r²SCAN+U run on LiCrAs2O7 (space group #5) finished: formation enthalpy = -1.83 eV per atom
DFT (r2SCAN) run on AgPd2Rh3Se8 (space group #160) finished: formation enthalpy = -0.42 eV per atom
r²SCAN+rVV10 run on C13H11ClO4 (space group #2) finished: formation enthalpy = -0.30 eV per atom
r²SCAN+U+rVV10 run on CsBiMn2I8 (space group #148) finished: formation enthalpy = -0.84 eV per atom
DFT (r2SCAN) run on TbPt2Si (space group #62) finished: formation enthalpy = -1.26 eV per atom
DFT (r2SCAN) run on SrCo2C2 (space group #139) finished: formation enthalpy = -0.01 eV per atom
DFT (r2SCAN) run on La2Ta3Si4 (space group P21/c) finished: formation enthalpy = -0.63 eV per atom
DFT (r2SCAN) run on NbMo5 (space group #65) finished: formation enthalpy = -0.06 eV per atom
DFT (r2SCAN) run on BaInAmO4 (space group P21/c) finished: formation enthalpy = -2.63 eV per atom
DFT (r2SCAN) run on MoRhP2 (space group #194) finished: formation enthalpy = -0.68 eV per atom
DFT (r2SCAN) run on K3BrF6 (space group #14) finished: formation enthalpy = -2.17 eV per atom
DFT (r2SCAN) run on Sr10Si10O (space group #71) finished: formation enthalpy = -0.77 eV per atom
DFT (r2SCAN) run on Cs2K2PuO6 (space group #12) finished: formation enthalpy = -1.98 eV per atom
r²SCAN+rVV10 run on Ba4Ir (space group #65) finished: formation enthalpy = -0.17 eV per atom
r²SCAN+rVV10 run on CsRbAs2S4 (space group #5) finished: formation enthalpy = -0.74 eV per atom
r²SCAN+rVV10 run on PbCl3 (space group Pmmn) finished: formation enthalpy = -1.04 eV per atom